Simulation summary

When orthorhombic Ti₅TaFe₆ [Cmmm] is calculated with r²SCAN, the Js is 0.085 T and the spin polarization at the Fermi level is 67 %.
We ran r²SCAN+rVV10 on monoclinic MnTi₂Te₆ [C2/m] and found that its Js is 0.17 T and its spin polarization at the Fermi level is 51 %.
When monoclinic Na₂CaUCl₈ [P2/m] is calculated with r²SCAN+U, the Js is 0.068 T.
We ran r²SCAN on tetragonal Ti₂CrIr [P4/mmm] and found that its Js is 0.18 T and its spin polarization at the Fermi level is -68 %.